When an O atom (bonded to 1 In, 1 Ga and 1 Zn; 3.34 Å from the defect) at interstitial H (charge -1; as a hydroxyl; nearest metals Zn at 2.6 Å, In at 2.7 Å, Ga at 3.4 Å, Ga at 3.5 Å and Zn at 3.6 Å) in a-InGaZnO4 (low density, 5.24 g/cc) is calculated with r2SCAN meta-GGA (remark: such values missed their lab check; a learned potential made the glass; metals trap two of the electrons, and in HSE06 such forms are almost never as stable as charge +1; includes a lasting rearrangement of the glass), the oxygen-17 quadrupolar coupling C_Q is 3.85 MHz and the EFG asymmetry parameter η is 0.48.

When the band of the O-H stretch of weakly hydrogen-bonded OH bonded to Si (the lower in wavenumber of 2 such; 3 modes per cell) at the reacting site before the step O-H* + Si(nPr)(OMe)3 → O-Si(OMe)3* + C3H8 on alpha-cristobalite SiO2 (101) surface carrying 4.9 × 10¹⁴ single silanols/cm² (lateral cell size 1.6 nm²) is calculated with r2SCAN+rVV10, the average interatomic distance in the bonds that stretch is 0.968 Å, the Cartesian interatomic force constant along the bond is 47.1 eV/Å² and the hydrogen-bonded H···O separation is 2.30 Å.